Relaxed structures from a DFT study of Cr on Si's site at the Si core of the basal 30° Shockley partial in SiC (P63mc)

They can include metastable forms and reference structures, such as a clean host or a free molecule. Learned potentials proposed many of the starting structures, and made any amorphous part.

The defect in the dipole's cell (C448CrSi447, charge -2, net moment 2.1 μB), relaxed in r2SCAN:
896
Lattice="19.1785 -20.1684 -0.681 18.2296 20.1684 0.7312 0 0 12.3107" pbc="T T T"
C 20.7 -0.312 0.021
Si 11.866 0.266 0.046
Si 17.143 0.311 0.037
Si 20.815 -2.199 0.142
C 15.392 -0.33 0.09
C 17.274 -17.956 0.185
Si 20.836 -17.332 0.189
C 20.89 -15.441 0.247
C 20.894 -5.354 0.247
Si 19.104 -4.729 0.233
C 19.047 -2.834 0.164
C 24.414 -2.82 0.199
Si 15.489 -2.219 0.196
Si 26.193 -2.14 0.221
C 15.556 -15.433 0.282
Si 19.116 -14.811 0.258
C 19.145 -12.913 0.293
C 24.505 -12.926 0.317
Si 15.587 -12.29 0.326
Si 20.928 -12.291 0.294
C 15.594 -10.403 0.326
C 20.933 -10.398 0.305
Si 17.37 -9.773 0.304
Si 22.714 -9.763 0.326
C 17.361 -7.879 0.287
C 22.705 -7.862 0.32
Si 15.582 -7.262 0.3
Si 20.918 -7.244 0.287
C 15.561 -5.376 0.274
Si 13.781 -4.757 0.313
Si 24.465 -4.702 0.285
C 13.74 -2.863 0.277
Si 10.248 -2.317 0.335
C 13.809 -12.903 0.365
C 10.258 -10.392 0.428
C 26.289 -10.402 0.385
Si 12.037 -9.777 0.376
C 12.033 -7.893 0.357
Si 10.253 -7.287 0.417
Si 26.284 -7.209 0.393
C 10.248 -5.415 0.421
C 26.277 -5.301 0.362
Si 28.071 -9.766 0.451
C 28.066 -7.856 0.476
Si 8.478 -4.786 0.494
Si 29.892 -4.695 0.542
C 8.485 -2.907 0.532
C 31.672 -5.351 0.592
C 29.938 -2.808 0.602
Si 4.997 -2.22 0.645
Si 8.664 0.25 0.588
C 3.22 -2.846 0.66
Si 31.747 -2.179 0.682
C 5.074 -0.328 0.742
C 31.886 -0.291 0.832
Si 3.325 0.315 0.77
Si 35.423 0.323 0.829
Si 30.124 0.356 0.861
C 3.427 2.203 0.868
Si 7.049 2.787 0.933
C 8.848 2.116 0.985
C 30.22 2.251 1.017
Si 33.742 2.844 0.954
C 7.092 4.686 0.995
Si 5.304 5.337 0.964
Si 7.113 7.861 1.043
Si 28.481 2.948 1.127
Si 10.697 5.297 1.122
Si 32.019 5.372 1.067
C 10.691 7.213 1.126
C 28.495 4.825 1.169
Si 26.715 5.411 1.243
C 26.71 7.295 1.235
Si 12.472 7.854 1.207
Si 28.49 7.899 1.175
C 12.465 9.754 1.215
Si 24.927 10.396 1.228
C 24.928 12.279 1.222
Si 12.471 12.926 1.245
C 24.985 2.252 1.328
C 12.497 4.684 1.259
C 23.178 4.755 1.328
Si 16.077 5.349 1.329
Si 21.405 5.372 1.347
C 16.052 7.246 1.285
C 21.383 7.265 1.312
Si 17.828 7.876 1.306
Si 23.155 7.894 1.287
C 17.818 9.765 1.292
C 23.149 9.776 1.267
Si 14.248 10.391 1.26
Si 19.597 10.399 1.292
C 14.253 12.291 1.279
C 19.603 12.292 1.297
Si 17.827 12.916 1.305
Si 23.158 12.907 1.268
C 17.852 14.804 1.335
C 23.173 14.79 1.298
Si 16.079 15.441 1.333
Si 21.409 15.431 1.333
C 14.339 2.19 1.424
C 19.702 2.216 1.436
Si 12.522 2.786 1.353
Si 17.917 2.836 1.432
Si 23.224 2.864 1.382
C 17.864 4.726 1.362
C 16.133 17.334 1.393
Si 17.921 17.966 1.41
Si 19.803 0.32 1.545
Si 25.064 0.346 1.467
C 18.006 19.859 1.488
C 18.054 -0.322 1.581
C 23.313 -0.295 1.561
Si 14.45 0.299 1.603
C 19.934 -17.959 1.714
Si 18.169 -17.328 1.732
C 16.39 -2.847 1.736
C 21.72 -2.825 1.705
Si 18.147 -2.21 1.692
Si 23.492 -2.177 1.701
C 12.661 -0.352 1.695
C 18.219 -15.438 1.79
Si 16.449 -14.807 1.821
Si 21.795 -14.816 1.796
C 21.823 -12.915 1.831
Si 18.255 -12.291 1.836
C 18.261 -10.401 1.841
Si 20.04 -9.768 1.841
C 14.694 -7.881 1.848
C 20.03 -7.872 1.827
Si 18.248 -7.253 1.819
C 18.223 -5.365 1.784
C 23.576 -5.341 1.827
Si 16.44 -4.74 1.795
Si 21.779 -4.718 1.781
C 27.194 -2.73 1.83
Si 12.827 -2.234 1.808
C 16.475 -12.912 1.856
Si 12.926 -12.278 1.915
Si 23.609 -12.294 1.854
C 12.929 -10.398 1.907
C 23.611 -10.396 1.871
Si 14.703 -9.773 1.868
Si 25.394 -9.759 1.915
C 25.387 -7.849 1.922
Si 12.913 -7.268 1.884
Si 23.596 -7.232 1.865
C 12.893 -5.38 1.868
Si 11.112 -4.759 1.943
Si 27.185 -4.653 1.91
C 11.066 -2.833 1.95
Si 9.365 -9.778 1.975
C 9.362 -7.9 1.962
Si 7.589 -7.278 2.021
Si 28.963 -7.221 2.032
C 7.597 -5.402 2.043
C 28.971 -5.32 2.049
Si 5.837 -4.75 2.102
Si 7.664 -2.258 2.114
Si 29.037 -2.148 2.129
Si 32.579 -4.717 2.153
C 5.876 -2.857 2.159
C 32.632 -2.824 2.219
Si 2.347 -2.207 2.209
C 7.826 -0.368 2.191
Si 34.43 -2.197 2.258
C 2.422 -0.314 2.286
Si 0.669 0.321 2.308
Si 6.025 0.29 2.271
Si 27.568 0.549 2.276
C 29.234 -0.28 2.412
C 34.524 -0.305 2.358
Si 32.76 0.333 2.387
C 6.127 2.175 2.439
Si 4.345 2.821 2.424
C 32.851 2.222 2.49
C 4.397 4.714 2.486
Si 9.78 2.729 2.616
Si 31.095 2.861 2.554
C 9.792 4.647 2.626
C 31.13 4.753 2.613
Si 8.001 5.31 2.559
C 8.01 7.223 2.588
C 27.611 2.36 2.702
Si 29.371 5.412 2.693
C 29.38 7.295 2.707
Si 9.793 7.851 2.655
C 9.788 9.756 2.68
Si 11.569 10.395 2.744
Si 25.85 2.913 2.828
C 25.825 4.791 2.803
Si 13.395 5.329 2.8
Si 24.056 5.394 2.849
C 13.376 7.231 2.761
C 24.043 7.282 2.824
Si 15.154 7.866 2.811
Si 20.494 7.883 2.848
Si 25.82 7.898 2.779
C 15.144 9.759 2.806
C 20.486 9.77 2.83
C 25.816 9.776 2.76
Si 16.925 10.395 2.828
Si 22.263 10.401 2.81
C 11.568 12.301 2.769
C 16.931 12.291 2.84
C 22.267 12.29 2.81
Si 15.151 12.918 2.827
Si 20.495 12.915 2.837
C 11.607 2.136 2.894
C 22.349 2.231 2.943
C 15.19 4.714 2.869
C 20.525 4.737 2.899
Si 18.745 5.36 2.893
C 18.72 7.255 2.852
C 15.177 14.808 2.857
C 20.516 14.8 2.866
Si 18.748 15.437 2.883
C 18.796 17.329 2.938
C 26.027 -0.254 3.032
C 17.035 2.206 2.98
Si 15.238 2.824 2.952
Si 20.575 2.847 2.961
C 15.401 -0.334 3.135
C 20.684 -0.311 3.11
Si 17.147 0.31 3.095
Si 22.432 0.334 3.067
C 19.044 -2.835 3.246
Si 20.809 -2.198 3.222
C 17.274 -17.955 3.261
Si 20.838 -17.333 3.264
C 20.892 -15.441 3.324
Si 19.117 -14.81 3.335
C 15.562 -5.376 3.349
C 20.892 -5.355 3.327
Si 19.102 -4.729 3.313
C 13.741 -2.868 3.334
C 24.438 -2.792 3.273
Si 15.489 -2.223 3.262
Si 26.226 -2.112 3.294
Si 11.79 0.256 3.295
C 15.557 -15.432 3.359
C 13.811 -12.902 3.443
C 19.145 -12.913 3.37
C 24.503 -12.923 3.395
Si 15.589 -12.289 3.402
Si 20.929 -12.291 3.371
C 15.594 -10.403 3.401
C 20.933 -10.398 3.382
Si 17.37 -9.773 3.381
Si 22.714 -9.764 3.404
C 12.033 -7.893 3.434
C 17.362 -7.879 3.363
C 22.704 -7.864 3.399
Si 15.583 -7.262 3.378
Si 20.917 -7.244 3.366
C 26.278 -5.302 3.441
Si 13.782 -4.759 3.385
Si 24.474 -4.689 3.361
C 10.257 -10.39 3.506
C 26.288 -10.403 3.463
Si 12.037 -9.777 3.452
Si 28.07 -9.766 3.528
Si 10.252 -7.288 3.485
Si 26.283 -7.21 3.471
C 10.247 -5.417 3.491
C 28.066 -7.856 3.553
Si 8.475 -4.791 3.583
Si 29.888 -4.692 3.62
C 8.473 -2.918 3.643
Si 10.227 -2.316 3.596
C 31.669 -5.348 3.669
C 3.221 -2.845 3.731
C 29.928 -2.796 3.682
Si 4.999 -2.22 3.714
Si 31.742 -2.181 3.762
C 5.084 -0.327 3.785
Si 3.33 0.314 3.827
Si 8.592 0.264 3.837
C 31.846 -0.29 3.913
Si 35.425 0.324 3.904
C 3.43 2.203 3.942
Si 30.077 0.359 3.972
Si 7.035 2.803 4.019
Si 33.743 2.847 4.029
Si 5.3 5.342 4.042
C 8.813 2.139 4.082
C 30.202 2.243 4.098
C 7.084 4.696 4.074
Si 32.022 5.373 4.143
Si 7.112 7.861 4.121
C 10.217 -0.506 4.157
Si 28.468 2.917 4.222
C 28.485 4.798 4.245
Si 10.698 5.297 4.197
C 10.692 7.213 4.202
C 12.503 4.689 4.33
Si 26.714 5.409 4.321
C 26.711 7.293 4.313
Si 12.473 7.854 4.284
Si 28.49 7.903 4.252
C 12.465 9.754 4.293
C 23.15 9.776 4.344
Si 14.248 10.392 4.338
Si 24.928 10.397 4.305
C 24.929 12.28 4.299
Si 12.47 12.927 4.322
Si 23.158 12.908 4.344
C 24.993 2.261 4.402
Si 12.535 2.796 4.424
C 17.863 4.725 4.44
C 23.18 4.754 4.406
Si 16.075 5.348 4.408
Si 21.406 5.372 4.424
C 16.052 7.245 4.363
C 21.384 7.265 4.39
Si 17.828 7.876 4.384
Si 23.156 7.894 4.364
C 17.818 9.765 4.37
Si 19.597 10.399 4.37
C 14.252 12.292 4.356
C 19.603 12.292 4.375
Si 17.827 12.916 4.383
C 17.853 14.804 4.413
C 23.174 14.791 4.371
Si 16.08 15.44 4.41
Si 21.409 15.431 4.408
Si 25.105 0.366 4.523
C 14.355 2.192 4.496
C 19.699 2.216 4.516
Si 17.913 2.835 4.511
Si 23.224 2.864 4.457
C 16.134 17.333 4.468
Si 17.922 17.966 4.487
C 23.351 -0.289 4.609
Si 19.79 0.32 4.627
C 18.007 19.859 4.566
C 18.034 -0.32 4.664
Si 14.534 0.297 4.665
C 19.938 -17.959 4.79
Si 18.172 -17.328 4.808
C 16.379 -2.843 4.815
C 21.728 -2.82 4.779
Si 18.14 -2.209 4.771
Si 23.502 -2.172 4.773
C 12.846 -0.368 4.752
C 18.22 -15.437 4.867
Si 16.451 -14.806 4.898
Si 21.792 -14.812 4.875
C 16.476 -12.91 4.933
C 21.821 -12.913 4.91
Si 18.255 -12.291 4.914
Si 23.608 -12.294 4.932
C 18.261 -10.401 4.919
C 23.611 -10.396 4.95
Si 14.708 -9.778 4.945
Si 20.039 -9.768 4.918
C 14.705 -7.893 4.926
C 20.029 -7.872 4.906
Si 18.246 -7.253 4.897
Si 23.597 -7.229 4.941
C 12.927 -5.419 4.945
C 18.22 -5.364 4.863
C 23.579 -5.336 4.901
Si 16.435 -4.738 4.874
Si 21.782 -4.715 4.858
C 27.192 -2.732 4.907
Si 12.872 -2.261 4.882
Si 12.927 -12.277 4.991
C 12.929 -10.396 4.984
Si 25.394 -9.759 4.993
C 9.364 -7.892 5.04
C 25.387 -7.847 5
Si 12.93 -7.287 4.961
Si 11.153 -4.838 5.018
Si 27.185 -4.654 4.986
C 11.166 -3.009 5.019
Si 9.366 -9.773 5.053
Si 7.588 -7.279 5.1
Si 28.964 -7.222 5.109
C 7.589 -5.406 5.123
C 28.971 -5.32 5.126
Si 5.827 -4.756 5.18
Si 32.581 -4.719 5.229
C 5.843 -2.871 5.238
Si 7.601 -2.25 5.195
Si 29.019 -2.141 5.215
C 32.636 -2.826 5.291
Si 2.355 -2.207 5.287
Si 34.433 -2.198 5.332
C 7.614 -0.359 5.291
C 2.442 -0.314 5.362
C 34.527 -0.305 5.425
Si 0.679 0.32 5.383
Si 5.928 0.305 5.362
Si 32.769 0.334 5.45
C 29.155 -0.258 5.5
C 6.103 2.189 5.52
Si 4.335 2.832 5.504
C 32.85 2.223 5.561
Si 31.096 2.863 5.629
C 4.391 4.722 5.564
Si 8.003 5.311 5.636
Si 9.798 2.742 5.684
C 9.797 4.654 5.702
C 31.13 4.754 5.686
C 8.01 7.223 5.666
Si 9.793 7.85 5.732
C 27.59 2.37 5.783
Si 29.373 5.415 5.761
C 13.374 7.229 5.84
C 29.38 7.296 5.778
C 9.788 9.756 5.757
C 25.817 9.778 5.837
Si 11.569 10.395 5.822
C 11.568 12.301 5.847
C 10.243 -0.515 5.897
Si 25.837 2.925 5.909
C 15.188 4.713 5.95
C 25.822 4.797 5.884
Si 13.392 5.326 5.881
Si 24.053 5.397 5.928
C 18.721 7.255 5.929
C 24.043 7.283 5.902
Si 15.153 7.866 5.889
Si 20.495 7.883 5.926
Si 25.821 7.9 5.857
C 15.143 9.759 5.883
C 20.486 9.77 5.908
Si 16.925 10.395 5.906
Si 22.263 10.401 5.888
C 16.931 12.29 5.917
C 22.268 12.291 5.887
Si 15.152 12.917 5.905
Si 20.496 12.915 5.914
C 15.178 14.807 5.934
C 20.518 14.801 5.944
C 11.637 2.154 5.954
C 22.357 2.23 6.02
Si 15.234 2.823 6.033
Si 20.578 2.846 6.038
C 20.527 4.736 5.976
Si 18.747 5.36 5.971
Si 18.75 15.437 5.96
C 18.8 17.33 6.015
C 25.942 -0.285 6.074
Si 22.456 0.335 6.132
C 17.032 2.207 6.062
C 15.391 -0.33 6.246
C 20.702 -0.311 6.179
Si 11.866 0.266 6.202
Si 17.141 0.311 6.193
Si 27.588 0.552 6.153
C 17.276 -17.955 6.335
Si 20.836 -17.332 6.344
C 19.048 -2.834 6.32
Si 20.815 -2.198 6.298
C 15.557 -15.431 6.434
C 20.891 -15.441 6.402
Si 19.116 -14.811 6.413
C 19.145 -12.912 6.448
Si 20.929 -12.29 6.45
C 17.361 -7.879 6.442
Si 20.918 -7.243 6.443
C 15.561 -5.376 6.43
C 20.894 -5.353 6.403
Si 19.104 -4.728 6.389
Si 24.471 -4.694 6.44
C 13.739 -2.864 6.433
C 24.428 -2.8 6.352
Si 15.488 -2.219 6.352
Si 26.207 -2.135 6.366
C 13.81 -12.901 6.519
C 24.505 -12.926 6.473
Si 15.589 -12.289 6.48
C 15.594 -10.402 6.481
C 20.933 -10.397 6.46
C 26.289 -10.402 6.541
Si 12.037 -9.776 6.532
Si 17.37 -9.773 6.459
Si 22.715 -9.762 6.482
C 12.033 -7.893 6.512
C 22.705 -7.861 6.476
Si 15.582 -7.262 6.456
Si 26.284 -7.208 6.55
C 26.279 -5.299 6.519
Si 13.78 -4.757 6.468
Si 10.248 -2.317 6.491
C 10.258 -10.391 6.583
Si 28.071 -9.766 6.606
C 28.066 -7.855 6.631
Si 10.252 -7.287 6.573
C 10.248 -5.414 6.576
Si 8.478 -4.785 6.649
C 31.673 -5.35 6.746
Si 29.894 -4.695 6.694
C 8.485 -2.907 6.688
C 29.941 -2.8 6.748
Si 8.664 0.25 6.743
C 3.22 -2.846 6.815
Si 4.997 -2.22 6.801
Si 31.755 -2.187 6.834
C 5.075 -0.328 6.897
Si 3.326 0.315 6.925
C 31.888 -0.295 6.973
Si 30.149 0.348 7.045
Si 35.429 0.325 6.975
C 3.428 2.203 7.023
C 8.848 2.116 7.141
Si 7.049 2.787 7.088
Si 33.745 2.848 7.104
Si 5.304 5.337 7.119
C 30.208 2.246 7.17
C 7.092 4.686 7.151
Si 32.022 5.374 7.22
Si 7.113 7.861 7.199
Si 28.483 2.969 7.3
C 28.494 4.828 7.318
Si 10.697 5.297 7.278
C 10.691 7.213 7.281
Si 28.491 7.901 7.329
C 12.497 4.684 7.414
Si 26.714 5.415 7.402
C 16.052 7.246 7.44
C 26.71 7.296 7.391
Si 12.472 7.854 7.362
Si 23.156 7.894 7.443
C 12.465 9.754 7.37
C 17.818 9.765 7.447
C 23.15 9.775 7.422
Si 14.248 10.391 7.416
Si 19.597 10.399 7.447
Si 24.928 10.396 7.384
C 14.253 12.291 7.434
C 24.928 12.279 7.378
Si 12.471 12.926 7.4
Si 23.158 12.908 7.424
C 24.998 2.252 7.485
Si 12.521 2.786 7.508
Si 23.225 2.863 7.539
C 17.864 4.726 7.517
C 23.182 4.753 7.485
Si 16.077 5.349 7.485
Si 21.406 5.37 7.503
C 21.384 7.264 7.468
Si 17.828 7.876 7.461
C 19.603 12.292 7.453
Si 17.827 12.916 7.46
C 17.853 14.804 7.489
C 23.174 14.79 7.453
Si 16.081 15.44 7.487
Si 21.409 15.431 7.488
C 16.135 17.333 7.544
Si 25.079 0.354 7.621
C 14.338 2.19 7.579
C 19.702 2.216 7.591
Si 17.917 2.837 7.587
Si 17.924 17.966 7.563
C 18.01 19.859 7.637
C 18.054 -0.321 7.736
C 23.342 -0.296 7.7
Si 19.803 0.321 7.7
Si 18.147 -2.21 7.847
Si 14.449 0.299 7.758
C 19.934 -17.959 7.868
Si 18.169 -17.329 7.886
C 18.219 -15.438 7.945
C 18.223 -5.365 7.94
Si 21.781 -4.716 7.937
C 16.39 -2.846 7.891
C 21.727 -2.821 7.859
Si 23.502 -2.179 7.858
C 12.661 -0.352 7.85
Si 16.449 -14.807 7.976
Si 21.795 -14.816 7.951
C 16.475 -12.912 8.011
C 21.823 -12.915 7.987
Si 18.255 -12.291 7.992
Si 23.609 -12.294 8.009
C 18.261 -10.401 7.997
C 23.611 -10.396 8.026
Si 14.704 -9.772 8.023
Si 20.04 -9.768 7.996
C 14.694 -7.88 8.003
C 20.03 -7.872 7.983
Si 12.913 -7.268 8.039
Si 18.247 -7.253 7.974
Si 23.597 -7.228 8.02
C 12.893 -5.38 8.023
C 23.58 -5.334 7.981
Si 16.44 -4.739 7.951
C 27.207 -2.718 7.982
Si 12.826 -2.234 7.964
Si 12.928 -12.276 8.069
C 12.929 -10.396 8.062
Si 9.365 -9.778 8.131
Si 25.394 -9.758 8.071
C 9.362 -7.9 8.117
C 25.387 -7.846 8.078
Si 11.112 -4.759 8.099
Si 27.191 -4.649 8.064
C 11.066 -2.833 8.105
Si 7.589 -7.278 8.177
Si 28.964 -7.221 8.187
C 7.597 -5.402 8.199
C 28.975 -5.319 8.202
Si 5.837 -4.75 8.257
Si 32.582 -4.72 8.308
C 5.875 -2.857 8.314
Si 7.663 -2.258 8.269
Si 29.06 -2.155 8.293
C 7.826 -0.368 8.347
C 32.639 -2.827 8.369
Si 2.347 -2.207 8.364
Si 34.436 -2.197 8.409
C 2.422 -0.314 8.441
Si 6.024 0.29 8.426
C 34.543 -0.305 8.5
Si 0.669 0.321 8.462
Si 32.79 0.334 8.53
Si 27.653 0.55 8.524
C 29.298 -0.293 8.589
C 6.126 2.175 8.595
C 32.858 2.224 8.635
Si 4.344 2.821 8.58
C 4.397 4.714 8.642
Si 31.103 2.865 8.711
Si 8.001 5.31 8.715
C 8.01 7.223 8.743
Si 9.78 2.729 8.771
C 9.792 4.647 8.781
C 31.132 4.756 8.762
Si 29.376 5.419 8.848
Si 9.793 7.851 8.81
C 9.788 9.756 8.835
C 27.63 2.371 8.865
C 13.376 7.231 8.917
C 29.381 7.299 8.857
Si 25.821 7.899 8.937
C 25.816 9.775 8.915
Si 11.569 10.394 8.9
C 11.569 12.301 8.924
C 11.606 2.136 9.05
Si 25.859 2.911 8.997
C 15.19 4.714 9.024
C 25.83 4.788 8.961
Si 13.395 5.329 8.955
Si 18.746 5.36 9.049
Si 24.059 5.392 9.008
C 18.721 7.255 9.007
C 24.044 7.28 8.98
Si 15.154 7.866 8.967
Si 20.495 7.883 9.004
C 15.144 9.759 8.961
C 20.486 9.77 8.985
Si 16.925 10.395 8.983
Si 22.263 10.401 8.965
C 16.932 12.291 8.995
C 22.267 12.29 8.965
Si 15.152 12.917 8.982
Si 20.495 12.915 8.992
C 15.179 14.807 9.011
C 20.516 14.8 9.021
Si 18.748 15.437 9.038
C 17.035 2.206 9.135
C 22.353 2.231 9.097
Si 15.238 2.824 9.107
Si 20.577 2.847 9.116
C 20.526 4.736 9.054
C 18.795 17.329 9.093
C 26.064 -0.243 9.179
Si 17.147 0.31 9.25
Si 22.442 0.335 9.217
C 15.4 -0.334 9.29
C 20.692 -0.311 9.256
C 17.275 -17.956 9.415
Si 20.837 -17.333 9.42
C 19.046 -2.834 9.4
C 24.447 -2.785 9.429
Si 15.489 -2.222 9.417
Si 20.813 -2.198 9.377
C 15.557 -15.432 9.513
C 20.891 -15.442 9.48
Si 19.116 -14.811 9.49
C 19.145 -12.913 9.526
Si 20.928 -12.291 9.527
C 20.933 -10.398 9.537
Si 17.37 -9.773 9.536
C 17.362 -7.879 9.518
Si 15.583 -7.262 9.533
Si 20.918 -7.244 9.52
C 15.562 -5.376 9.504
C 20.893 -5.354 9.481
Si 13.782 -4.759 9.541
Si 19.103 -4.728 9.468
Si 24.479 -4.686 9.518
C 13.741 -2.868 9.489
Si 26.242 -2.113 9.455
Si 11.79 0.256 9.45
C 13.81 -12.902 9.597
C 24.503 -12.923 9.551
Si 15.588 -12.29 9.557
C 15.594 -10.403 9.556
C 26.289 -10.402 9.619
Si 12.037 -9.777 9.608
Si 22.714 -9.764 9.559
C 12.033 -7.893 9.589
C 22.704 -7.864 9.553
Si 10.252 -7.289 9.641
Si 26.285 -7.207 9.627
C 10.247 -5.417 9.647
C 26.283 -5.297 9.595
C 10.257 -10.391 9.661
Si 28.071 -9.766 9.684
C 28.067 -7.854 9.708
Si 8.475 -4.792 9.738
C 31.675 -5.353 9.825
Si 29.895 -4.7 9.775
C 8.473 -2.918 9.798
C 29.947 -2.814 9.83
Si 10.227 -2.316 9.752
C 3.22 -2.845 9.887
Si 4.998 -2.22 9.87
Si 31.759 -2.179 9.914
C 5.083 -0.327 9.941
C 31.918 -0.292 10.045
Si 3.329 0.314 9.983
Si 8.592 0.264 9.992
Si 30.165 0.347 10.128
Si 35.428 0.323 10.06
C 3.429 2.202 10.097
C 8.812 2.139 10.237
C 30.23 2.244 10.247
Si 7.034 2.804 10.174
Si 33.744 2.845 10.185
C 7.084 4.696 10.23
Si 5.3 5.342 10.197
C 10.217 -0.507 10.313
Si 32.021 5.373 10.299
Si 7.112 7.861 10.276
Si 28.492 2.922 10.396
C 28.496 4.811 10.392
Si 10.698 5.298 10.352
C 10.692 7.213 10.357
Si 12.473 7.853 10.439
Si 28.49 7.901 10.408
C 12.465 9.754 10.448
C 12.503 4.689 10.485
Si 26.719 5.406 10.482
C 16.052 7.245 10.518
C 21.383 7.265 10.545
C 26.712 7.293 10.468
Si 17.828 7.875 10.539
Si 23.156 7.894 10.52
C 17.818 9.765 10.525
C 23.15 9.776 10.499
Si 14.249 10.391 10.493
Si 19.597 10.399 10.525
Si 24.928 10.397 10.461
C 14.254 12.29 10.512
C 19.603 12.292 10.531
C 24.929 12.28 10.454
Si 12.472 12.925 10.478
Si 17.827 12.916 10.539
Si 23.158 12.908 10.499
C 23.174 14.791 10.526
C 24.995 2.261 10.559
Si 12.535 2.796 10.58
Si 23.228 2.863 10.615
C 17.863 4.725 10.595
C 23.18 4.754 10.561
Si 16.076 5.348 10.563
Si 21.406 5.371 10.58
C 17.853 14.804 10.568
Si 16.08 15.44 10.566
Si 21.409 15.431 10.563
C 16.134 17.334 10.624
Si 17.922 17.966 10.643
Si 25.111 0.369 10.7
C 14.355 2.192 10.651
C 19.7 2.215 10.67
Si 17.914 2.835 10.665
C 18.008 19.859 10.721
C 18.037 -0.32 10.817
C 23.347 -0.288 10.753
Si 14.534 0.297 10.82
Si 19.795 0.319 10.779
C 19.937 -17.96 10.946
C 21.729 -2.821 10.933
Si 18.141 -2.209 10.925
Si 23.505 -2.171 10.932
C 12.846 -0.368 10.907
Si 18.17 -17.33 10.965
C 18.219 -15.439 11.024
Si 21.791 -14.812 11.03
C 18.22 -5.364 11.017
Si 16.435 -4.738 11.029
Si 21.783 -4.716 11.012
C 16.38 -2.843 10.97
Si 12.872 -2.261 11.038
Si 16.449 -14.808 11.054
C 16.474 -12.911 11.089
C 21.821 -12.913 11.065
Si 12.926 -12.278 11.147
Si 18.255 -12.292 11.069
Si 23.608 -12.294 11.088
C 12.93 -10.397 11.14
C 18.26 -10.401 11.074
C 23.611 -10.396 11.104
Si 14.708 -9.779 11.101
Si 20.039 -9.769 11.074
Si 25.394 -9.758 11.148
C 14.705 -7.894 11.081
C 20.029 -7.872 11.06
Si 12.93 -7.288 11.117
Si 18.246 -7.253 11.052
Si 23.597 -7.231 11.094
C 12.927 -5.419 11.101
C 23.579 -5.34 11.052
Si 27.19 -4.647 11.144
C 27.201 -2.722 11.067
Si 9.367 -9.774 11.209
C 9.365 -7.892 11.196
C 25.388 -7.847 11.154
Si 11.153 -4.838 11.173
C 11.166 -3.009 11.174
Si 7.588 -7.28 11.256
Si 28.964 -7.221 11.265
C 7.589 -5.407 11.279
C 28.974 -5.321 11.282
Si 5.827 -4.756 11.336
Si 32.58 -4.719 11.387
C 5.843 -2.871 11.393
Si 7.6 -2.25 11.351
Si 2.354 -2.207 11.443
Si 29.058 -2.132 11.36
C 7.614 -0.359 11.446
C 32.636 -2.825 11.451
Si 34.433 -2.197 11.491
C 2.44 -0.314 11.518
Si 0.677 0.32 11.541
Si 5.928 0.305 11.518
C 29.338 -0.302 11.597
C 34.537 -0.306 11.587
Si 32.78 0.331 11.613
C 6.102 2.189 11.675
C 32.858 2.222 11.719
Si 4.334 2.832 11.659
C 4.39 4.722 11.72
Si 9.798 2.742 11.839
Si 31.103 2.863 11.787
C 31.132 4.755 11.842
Si 8.003 5.311 11.791
C 8.01 7.223 11.821
C 27.615 2.419 11.93
C 9.798 4.654 11.858
Si 29.372 5.412 11.921
C 29.38 7.296 11.935
Si 9.793 7.85 11.887
C 9.788 9.756 11.912
C 25.818 4.797 12.039
Si 13.392 5.326 12.036
C 13.374 7.229 11.995
Si 15.153 7.865 12.045
Si 25.82 7.899 12.012
C 15.144 9.758 12.039
C 25.817 9.777 11.992
Si 11.569 10.394 11.977
Si 22.263 10.401 12.043
C 11.569 12.3 12.002
C 22.268 12.291 12.043
C 10.243 -0.515 12.052
C 11.637 2.154 12.109
Si 25.862 2.909 12.069
C 15.189 4.713 12.105
C 20.526 4.736 12.131
Si 18.747 5.36 12.126
Si 24.055 5.397 12.084
C 18.721 7.255 12.085
C 24.041 7.285 12.057
Si 20.495 7.883 12.081
C 20.486 9.77 12.063
Si 16.925 10.395 12.061
C 16.931 12.29 12.072
Si 15.152 12.917 12.06
Si 20.495 12.915 12.07
C 15.178 14.807 12.09
C 20.518 14.801 12.099
Si 18.749 15.437 12.116
Cr 27.581 0.451 12.156
C 17.032 2.206 12.217
C 22.355 2.23 12.173
Si 15.234 2.823 12.188
Si 20.579 2.845 12.193
C 18.799 17.33 12.172
C 25.817 -0.334 12.27
Si 22.455 0.333 12.291
